We ran PBEsol+SOC on the (101) face of Al4Co5Ta (P4/mmm, No. 123) (8.2 Å thin film) and found that its electronic DOS in a window of about ±0.2 eV centered on the Fermi energy is 0.887 states/eV per atom, its largest atomic spin magnetic moment is 1.452 Bohr magnetons and its magnitude of the largest atomic orbital magnetic moment is 0.110 Bohr magnetons.
When N substituting for O in CaZrTeO6 (P312) (1 in 18) is calculated with SevenNet-l3i5 (machine-learned potential), the substitution energy E_sub is 4.78 eV.
When the Ag_{Pd} defect in PdScP (P31m, No. 157) (1 of 9 replaced) is calculated with PET-OMat-S (machine-learned potential), the substitution energy E_sub is 1.39 eV.
We ran HISS+SOC on InGaSTe (P-6m2) and found that its computed HOMO-LUMO gap is 0.026 eV.
We ran hybrid DFT (HSE06) on the (100) face of Sc5CN4 (I4/m, No. 87) (10.7 Å thin film) and found that its computed bandgap is 0.00 eV.
We ran MACE-MPA-0 (machine-learned potential) on Al2AgNa3B2S8 (C2, No. 5) and found that its Debye temperature (elastic) is 342.7 K.
When Se substituting for Ge in Ge2N2O (Cm) (1 in 12) is calculated with r2SCAN+D3(BJ)-ATM (remark: doubtful: it includes the strain energy of another functional's geometry), the substitution energy E_sub is 4.96 eV.
When the Ag_{Rh} defect in Rh2FeHf3 (P4/mmm, No. 123) (1 of 8 replaced) is calculated with DFT (r2SCAN) (remark: doubtful), the M_tot per cell is 3.621 Bohr magnetons.
When the (110) face of Ag5Au (P4/mmm, No. 123) (4.1 Å thin film) is calculated with hybrid DFT (HSE06), the computed bandgap is 0.00 eV.
We ran DFT-PBEsol on a neutral C interstitial in Cs2LiCoC6N6 (Fm-3m) (32-atom cell, from the pure elements) and found that its formation energy E_f is 7.63 eV.
We ran DFT (r2SCAN) on NbTiGe (P-62m, No. 189) and found that its electronic DOS in a window of about ±0.2 eV centered on the Fermi energy is 0.680 states/eV per atom.
When a (311) surface slab of Ag (elemental silver) (~10 Å thick, outermost Ag replaced by Pt) is calculated with DFT (r2SCAN), the E_vac − EF is 5.43 eV.